Simulation summary

[DFT (r2SCAN)] rhombohedral Mg2Cd5STe6 (space group R3m): lowest optical phonon at the zone centre (negative if imaginary) = 17.29 cm⁻¹
[DFT (r2SCAN)] MgCd2Se3 (space group Cmc21), -2% biaxial strain in the (001) plane: lowest optical phonon at the zone centre (negative if imaginary) = 36.39 cm⁻¹
[WC] rhombohedral PdSnS2 (space group R-3m): lowest optical phonon at the zone centre (negative if imaginary) = 101.4 cm⁻¹
[DFT-PBEsol] rhombohedral Cs5CuSb2 (space group R-3m): lowest optical phonon at the zone centre (negative if imaginary) = 30.35 cm⁻¹
[PET-MAD-S 1.6 (machine-learned potential)] monoclinic In3GaP3As (space group Pm), P = 2 GPa: lowest optical phonon at the zone centre (negative if imaginary) = 56.41 cm⁻¹
[WC] rhombohedral RbLi2P (space group R-3m): lowest optical phonon at the zone centre (negative if imaginary) = 55.19 cm⁻¹
[DFT-PBEsol] tetragonal BaCu2As2 (space group P4/nmm), +2.4% shear, axes [001] and [100]: lowest optical phonon at the zone centre (negative if imaginary) = 52.22 cm⁻¹
[hybrid DFT (HSE06)] monoclinic TaW2Nb (space group C2/m): lowest optical phonon at the zone centre (negative if imaginary) = 144.7 cm⁻¹
[DFT-PBEsol] orthorhombic CaAuAg (space group Imma): lowest optical phonon at the zone centre (negative if imaginary) = 52.91 cm⁻¹, electron-phonon coupling constant λ = 0.403, electrons' mean free path at 300 K = 8.733 nm
[MACE-MPA-0 (machine-learned potential)] tetragonal BaMgZnGa2 (space group I-4m2), uniaxial [110] strain of +2%: lowest optical phonon at the zone centre (negative if imaginary) = 65.59 cm⁻¹
[PET-OMAD-S (machine-learned potential)] W2SiGe (space group Pmmm): lowest optical phonon at the zone centre (negative if imaginary) = -127.5 cm⁻¹
[PET-OMAD-S (machine-learned potential)] rhombohedral AgInSn (space group R-3m): lowest optical phonon at the zone centre (negative if imaginary) = 36.88 cm⁻¹